{"formula": "K4WO5", "sg": "P-1", "xc": "r2SCAN", "electron band mass [m0]": 1.00}
{"formula": "C₁₂H₈N₄O₉", "sg": "P-1", "xc": "r2SCAN+rVV10", "average Bader volume of C [Å³]": 9.0, "average Bader volume of H [Å³]": 4.2, "average Bader volume of O [Å³]": 16.2, "average Bader volume of N [Å³]": 8.7}
{"formula": "TaCoPd", "sg": "Cmcm", "xc": "r2SCAN", "average Bader volume of Ta [Å³]": 13.6, "average Bader volume of Co [Å³]": 13.2, "average Bader volume of Pd [Å³]": 16.1}
{"formula": "CrSnF₄", "sg": "I4₁md", "xc": "r2SCAN+U", "average Bader volume of Cr [Å³]": 11.0, "average Bader volume of Sn [Å³]": 20.5, "average Bader volume of F [Å³]": 15.6}
{"formula": "TiNb₅Sn₂", "sg": "P-4m2", "xc": "r2SCAN", "largest local spin moment inside an integration sphere [μ_B]": 0.37}
{"formula": "Y₂ZnAs", "sg": "Amm2", "xc": "r2SCAN", "elastic modulus c44 [GPa]": 48.8, "elastic modulus c55 [GPa]": 45.8, "elastic modulus c66 [GPa]": 83.7}
{"formula": "Ca₃Pd₂Sn₃", "sg": "C2/m", "xc": "r2SCAN", "Ca 3d partial density of states at the Fermi level per eV per Ca atom": 0.24, "Pd 4d partial density of states at the Fermi level per eV per Pd atom": 0.25, "Sn 5s partial density of states at the Fermi level per eV per Sn atom": 0.057, "Sn 5p partial density of states at the Fermi level per eV per Sn atom": 0.57}
{"formula": "V₂CuAl", "sg": "P2₁/m", "xc": "r2SCAN", "ρλ figure of merit along the worst transport axis [×10⁻¹⁶ Ω m²]": 30.9}